| Formula | Space group | Case | Method | Remark | Result |
|---|---|---|---|---|---|
| In-Ga-Zn oxide (amorphous, 5:1:3 metal atomic ratio) | - | O atom (bonded to 2 In and 2 Zn; 3.42 Å from the defect) at an O vacancy (charge 0; the missing O was bonded to 1 In, 1 Ga and 1 Zn; nearest metals Ga at 1.4 Å, Zn at 1.6 Å, In at 2.1 Å, Zn at 3.3 Å and Zn at 3.4 Å) | DFT-r2SCAN | not checked against measurements; a learned potential made the glass; with the core hole its sign may differ | initial-state O 1s core-level shift (CLS) from the mean O binding energy in the defect-free film -0.36 eV; ΔEB(O 1s, initial state) with respect to the same site in the defect-free cell -0.05 eV |
| single Ni adatom at an A step (with a square microfacet) of Rh(111) | - | - | transition-state theory on PBEsol | the same calculation in r2SCAN+rVV10 missed its lab check on barriers | hopping rate per path along the step edge, at its foot, at 25 °C 30 s⁻¹; hopping rate per path along the step edge, at its foot, at 100 °C 5700 s⁻¹; hopping rate per path along the step edge, at its foot, at 250 °C 2.3e+06 s⁻¹; hopping rate per path along the step edge, at its foot, at 400 °C 6.2e+07 s⁻¹ |
| CH2CH* dissociation to CH2* + CH* on NiAl(100)-Al | - | - | harmonic transition-state theory on RPBE//rev-vdW-DF2 | only an estimate, as no saddle converged | log10 of the rate constant of the forward reaction in s⁻¹ at 200 °C -1.8; log10 of the rate constant of the forward reaction in s⁻¹ at 300 °C 0.8; log10 of the rate constant of the forward reaction in s⁻¹ at 400 °C 2.6; log10 of the reverse reaction rate per site in s⁻¹ at unit coverages and 300 °C -4.6 |
| amorphous In-Ga-O with In:Ga = 1:1 | - | Ga atom (bonded to 5 O; 3.93 Å from the defect) at an O vacancy holding two H (charge 0; as two H on metals; the missing O was bonded to 2 In and 1 Ga; nearest metals Ga at 1.7 Å, In at 2.2 Å, In at 2.2 Å, In at 3.6 Å and Ga at 3.7 Å) | DFT-r2SCAN | such values missed their lab check; a learned potential made the glass | ⁷¹Ga quadrupole coupling C_Q (eQV_zz/h) 20.1 MHz; quadrupolar asymmetry 0.76 |
| a free-standing (110) film of 4 cation layers cut from rutile (P42/mnm) TiO2 | - | 2×1 cell, with 1 × (3 O replaced by 2 N) on each face per 38 Å² cell | one-shot HSE06 on r2SCAN+rVV10 orbitals and geometries | not checked against measurements | surface formation energy (mean of both faces, relative to the crystal and free NH3 and H2O at 0 K) 2.35 J/m^2; reaction energy per 3 O replaced by 2 N in the bare film, consuming NH3 and releasing H2O (negative if favorable) 4.494 eV; ionization potential change ΔI compared with the bare slab (bulk valence band top to vacuum level, both faces averaged) -0.92 eV |
| carbon substituted for silicon near the interface of SiO2 with the (11-20) face of 4H-SiC | - | 2.1 Å into the amorphous SiO2 from interface 2, at a site bonded to 4 O | TASK | one site in one model; includes a wider rearrangement of the stack; involves a charge that breaks a bond of the interface's own; the same calculation in HSE06 missed its lab check | E(0/-1) − EV in terms of the 4H-SiC valence band edge 0.27 eV |
| SiH3OC(CH3)(CHC(CH3)(O)) adsorbed on the Ir (100) facet | - | - | rev-vdW-DF2 | a lower, chelated state may have been missed | closest C(ads)–Ir(surf) contact 2.14 Å; closest O(ads)–Ir(surf) contact 2.01 Å; r_max(C–C), adsorbate-internal bonds 1.52 Å; longest intra-adsorbate C-O bond length 1.43 Å; r(O–Si) within the adsorbate 1.71 Å; longest intra-adsorbate Si-H bond length 1.49 Å |
| wurtzite Ga0.67Sc0.33N(0001) capacitor with short-circuited Rh(111) electrodes | - | 8 cation planes thick, ordered alloy with zigzag chains of the rarer cation, fcc Rh strained to fit the film, abrupt single-domain model | RPBE on r2SCAN+rVV10 geometries | not checked against measurements | internal electric field along the film normal (positive along the polarization) 1.5 MV/cm |
| β-Ga2O3 | - | point defect Au_Ga, octahedral Ga site, neutral, 1e20 defects/cm³, 300 K, relaxation-time approximation | PBEsol (partly with r2SCAN force constants) + T-matrix and Boltzmann transport | the same calculation in r2SCAN missed its lab check | upper cutoff frequency for 50% of the cumulative phonon thermal conductivity 2.0 THz; phonon MFP Λ at κ_cum/κL = 50% 67 nm |
| amorphous In-Ga-Zn oxide (In:Ga:Zn = 1:2:1) | - | Ga atom (bonded to 4 O; to 5 O without the defect; 2.10 Å from the defect) at an O vacancy (charge +2; the missing O was bonded to 2 Ga and 2 Zn; nearest metals Ga at 2.1 Å, Zn at 2.2 Å, Zn at 2.5 Å, Ga at 2.6 Å and Ga at 3.4 Å) | DFT-r2SCAN | not checked against measurements; a learned potential made the glass; without the cell's charged background, about 0.2 eV higher per unit of positive charge; with the core hole its sign may differ | initial-state Ga 1s core-level shift (CLS) from the mean Ga binding energy in the defect-free film 0.38 eV; ΔEB(Ga 1s, initial state) with respect to the same site in the defect-free cell 0.70 eV |
| Si-I | - | (Se_Si–In_Si) defect complex, charge 0, spin 1/2, about C3v symmetry, nucleus: Si with 4 Si at 2.35 to 2.36 Å, 3.86 Å from the atom with the most spin, mean of 3 alike | PBEsol on HSE06 geometries | probably depends on the cell's size | N↑ − N↓ in the atom's Voronoi cell 0.009 electrons |
| an O vacancy with added Cl near the interface of Al2O3 on cation-terminated In0.5Ga0.5As(001) | - | 0.1 Å into the In0.5Ga0.5As from interface 1, the upper cation-terminated (001) face of In0.5Ga0.5As against Al2O3 | TASK | one site in one model; one charge is only metastable; includes a wider rearrangement of the stack; its depth differs with its charge; the same calculation in HSE06 missed its lab check | 0/-1 trap level above the In0.5Ga0.5As valence band edge -0.15 eV |
| amorphous In-Ga-Zn oxide (In:Ga:Zn = 2:1:3) | - | O atom (bonded to 2 In and 2 Zn; 3.27 Å from the defect) at an O vacancy holding two H (charge +2; as one H on metal and a hydroxyl; the missing O was bonded to 1 Ga and 3 Zn; nearest metals Zn at 1.9 Å, Zn at 2.0 Å, Zn at 2.3 Å, Ga at 3.1 Å and Zn at 3.4 Å) | DFT-r2SCAN | such values missed their lab check; a learned potential made the glass | electric quadrupole coupling constant C_Q of the O-17 nucleus 1.54 MHz; quadrupolar asymmetry 0.46 |
| reaction CH3* → CH2* + H* on Ru/Si-terminated CsCl-type RuSi(110) precovered with 8.2 CH3 per nm² | - | 0.97 nm² cell | harmonic transition-state theory on rev-vdW-DF2 | this method missed its lab check on clean surfaces' barriers; the surface itself rearranges; the layer rearranges into a higher form than its reference, and a lower one may exist | log10 of the rate constant of the forward reaction in s⁻¹ at 200 °C 10.5; log10 of the rate constant of the forward reaction in s⁻¹ at 300 °C 10.9; log10 of the rate constant of the forward reaction in s⁻¹ at 400 °C 11.2; log10 of the reverse reaction rate per site in s⁻¹ at unit coverages and 300 °C 9.0 |
| reaction Ni(tmeda)Cl2* → Ni(CH3N(CH2)CH2CH2N(CH3)CH3)Cl2* + H* on Ni/Si-terminated NiSi(111) precovered with 3.9 I per nm² | - | 1.54 nm² cell, tmeda: tetramethylethylenediamine | RPBE//rev-vdW-DF2 | the barrier may be too high, as the path starts above the reactants' lowest state; the barrier may be too low, as DFT didn't follow the whole path; any barrier to entering the layer is left out; may be bound too weakly, as this method favours another spin | apparent activation energy relative to the gas-phase reactant 2.49 eV |
| amorphous In-Ga-O with In:Ga = 2:1 | - | O atom (of a hydroxyl; neighbours Ga at 1.96 Å (which has 5 O), Ga at 2.28 Å (5 O), In at 2.28 Å (6 O); H at 0.990 Å; 0.99 Å from the defect) at interstitial H (charge +1; as a hydroxyl; nearest metals Ga at 2.4 Å, In at 2.6 Å, Ga at 2.7 Å, In at 2.7 Å and Ga at 2.8 Å) | r2SCAN ΔSCF | a learned potential made the glass; without the cell's charged background, about 0.2 eV higher per unit of positive charge | core-electron binding energy shift ΔCEBE of O 1s from the O mean in the defect-free film 1.93 eV |
| aqueous cleavage of the Si-Si bond of SiH(OSiH3)(SiH3)-SiH3 (a cluster model of silicon's native oxide) by water (helped by NH3) | - | 3 further explicit waters, etchant at 1 mol/L, an alternative to the lowest path found, associative path | LC-ωPBE-D3(BJ)/SMD//B3LYP-D4 | this method missed its lab check | free energy of activation ΔG_act (25 °C, max. rise from reactants or any prior minimum) 71.6 kJ/mol |
| the reaction MoO2Cl2* → MoOCl2* + O* on Si-terminated Mo3Si(110) precovered with 3.7 N(CH3)2 per nm² | - | 1.35 nm² cell | harmonic transition-state theory on optB88-vdW//rev-vdW-DF2 | the same calculation in rev-vdW-DF2 missed its lab check on clean surfaces' barriers; the layer rearranges into a higher form than its reference, and a lower one may exist; the search may have missed a lower arrangement of the layer; may be too fast, as any rise to the separated fragments isn't counted | log10 of the rate constant of the forward reaction in s⁻¹ at 200 °C 7.3; log10 of the rate constant of the forward reaction in s⁻¹ at 300 °C 8.3; log10 of the rate constant of the forward reaction in s⁻¹ at 400 °C 9.0; log10 of the reactive uptake coefficient at 300 °C, excluding site blocking by the layer 0.0 |
| amorphous In-Ga-O with In:Ga = 1:5 | - | In atom (bonded to 6 O; 3.72 Å from the defect) at an O vacancy (charge +2; the missing O was bonded to 3 Ga; nearest metals Ga at 1.6 Å, Ga at 2.0 Å, Ga at 2.1 Å, In at 2.9 Å and Ga at 3.6 Å) | DFT-r2SCAN | not checked against measurements; a learned potential made the glass; without the cell's charged background, about 0.2 eV higher per unit of positive charge; with the core hole its sign may differ | initial-state In 1s core-level shift (CLS) from the mean In binding energy in the defect-free film 0.47 eV; ΔEB(In 1s, initial state) with respect to the same site in the defect-free cell 0.40 eV |
| antipolar o-ZrO2 (Pbca) with 3.12% anion-site C doping compensated by V_O on 3.12% of O sites | - | stress-free, Zr32C2O60 cell | r2SCAN+rVV10 | - | cell volume per cation 33.89 Å^3 |
| adsorbate-free cubic-phase TaN(100) with structural distortion | - | C atom (bonded to 3 H and N; one of 4 alike) of intact adsorbed Zr(NEtMe)4, coverage 0.65 per nm² | r2SCAN ΔSCF on r2SCAN+rVV10 geometries | its lab check passed, but had no case like this; the thin slab distorts; the surface is metastable, as it has a lower form; the slab is probably too thin, so it may be 0.4 eV off; the hole is probably overscreened in this small cell | C 1s core-level binding energy relative to EF (calibrated against one experimental peak) 286.42 eV |
| zincblende InSb | No. 216 | point defect Ir_In, with the pure elements as reservoirs | DFT-HSE06 | an unsure finite-size correction; a hybrid suits this metal reservoir poorly; not checked against measurements | defect formation energy with EF halfway between the VBM and CBM 1.91 eV; lowest-formation-energy charge state at midgap 0.00 e; formation energy at the VBM for charge state +1 1.79 eV; formation energy at the VBM for charge state 0 1.91 eV |
| wurtzite GaN | - | (P_N–B_Ga) defect complex, charge 0, Cs symmetry, local vibrational mode: the 7th highest of 7, mostly of atoms other than the defect's B, in a phonon gap | DFT-r2SCAN | its lab check passed, but had no case like this | harmonic vibrational frequency 405 1/cm; harmonic LVM frequency for ¹⁰B instead of ¹¹B at the defect B site 406 1/cm |
| bare Al(111) substrate | - | ordered monolayer of the alkyne C14H26 (R-C≡CH → RCC* + ½ H2, R = dodecyl), 4.15 molecules per nm², 2 per cell | rev-vdW-DF2 | not checked against measurements; a thicker slab binds a little more weakly | average reaction energy per adsorbate (uncoated surface and gas as reference, negative = favourable) -1.46 eV; reaction energy per unit area relative to the uncoated surface and gas-phase molecules (negative = favorable) -6.1 eV/nm² |